Compound & Space group & System & Method & Bulk elastic modulus [GPa] & observed \\
\hline
Sn$_{6}$V$_{6}$Y & P6/mmm & - & r2SCAN & 129 & - \\
Ni$_{2}$Ca$_{3}$Ge$_{3}$ & Cmcm & - & PBEsol & 66 & - \\
thortveitite-type Mg2As2O7 & C2/m & - & r2SCAN & 116 & - \\
Zn$_{8}$Ir$_{4}$Ca & I4/mmm & - & r2SCAN & 134 & - \\
Ag$_{2}$CaSe$_{2}$ & P-3m1 & - & r2SCAN+rVV10 & 60 & - \\
HfY$_{3}$N$_{4}$ & R-3m & - & r2SCAN & 195 & - \\
FeSbS & P2$_{1}$/c & - & r2SCAN & 128 & - \\
Al$_{16}$Fe$_{7}$Ti$_{6}$ & Fm-3m & - & r2SCAN & 122 & - \\
ZnTiHfN & Cmcm & - & r2SCAN & 169 & - \\
TiScO & P3m1 & - & r2SCAN & 144 & - \\
Pt$_{7}$Dy$_{3}$Ge$_{4}$ & C2/m & - & r2SCAN & 155 & - \\
AlCuTeSe & Cc & - & r2SCAN+rVV10 & 66 & - \\
MoCa$_{3}$O$_{6}$ & R-3 & - & r2SCAN+rVV10 & 121 & - \\
Al$_{11}$ZnTi$_{4}$ & P4mm & - & r2SCAN & 115 & - \\
gamma-platinum dibismuthide & - & - & r2SCAN & 43 & - \\
spiroffite (Mn$_{2}$Te$_{3}$O$_{8}$) & - & - & r2SCAN & 45 & - \\
HfIn$_{7}$Ag$_{8}$Te$_{8}$Se$_{8}$ & C2 & - & r2SCAN+rVV10 & 45 & - \\
2,5-dithiobiurea (C$_{2}$H$_{6}$N$_{4}$S$_{2}$) & C2/c & - & r2SCAN+rVV10 & 16 & - \\
Ga$_{15}$CoSi$_{16}$O$_{48}$ & P31m & - & r2SCAN & 153 & - \\
RhCrTi$_{2}$ & P4/mmm & no spin & r2SCAN & 196 & - \\
Cu$_{3}$CsO$_{2}$ & P-3m1 & - & r2SCAN & 21 & - \\
ScZr9Al2 & P4/mmm & - & r2SCAN & 94 & - \\
BeAg₂GeSe₄ & I4̄ & - & r2SCAN & 59 & - \\
rock-salt NaCl & Fm-3m & - & r2SCAN+rVV10 & 29 & bulk modulus = 24.9 GPa \\